Computed values

## CdPb₂S₂Se [P1, No. 1]
MS0 results
calculated widest gap in the density of states around EF: 0.959 eV
calculated energy gap between occupied and unoccupied states: 0.959 eV

## Ta₄Te₁₀W [Cm, No. 8], substitutional Bi impurity at the Te site (BiTe) (site 5 of 10), 1-in-30 replacement
optB88-vdW results
remark: doubtful: it includes the strain energy of another functional's geometry
substitution energy: 1.56 eV

## F₈Ga₂Ti(010) surface [C2/m, No. 12], thickness t = 6.9 Å
r2SCAN results
valence band maximum below the vacuum level: 7.90 eV

## Na3Ba3AsSb2, (10-10) film, about 7 Å thick (on the ordered crystal's own axes), with Sr for the outermost Ba
PBEsol results
electron affinity χ: 3.12 eV

## Al₂O₇Si₂(010) surface [C2/m, No. 12], thickness t = 8.1 Å
vdW-DF3-opt2 results
valence band maximum below the vacuum level: 7.75 eV

## Ni₃P(001) surface [Cmcm, No. 63], thickness t = 6.6 Å
OFR2 results
remark: doubtful: it includes the strain energy of another functional's geometry
E_surf: 2.11 J/m2

## AlGdO₃ perovskite(100) surface [Pnma, No. 62], thickness t = 5.3 Å
PBEsol+SOC results
valence band maximum below the vacuum level: 5.60 eV

## Cl₂CrO₂Tl [Pmm2, No. 25], isolated sheet, 1-layer
HSE06 results
remark: doubtful
electron affinity χ: 5.48 eV